| Compound | Symmetry | System | Method | N(E) within ~0.2 eV of EF [states/eV per atom] |
|---|---|---|---|---|
| Y₄Zn₃Sn (101̄0) | R3̄m, no. 166 | 5.8 Å thick film | GGA-PBEsol | 1.036 |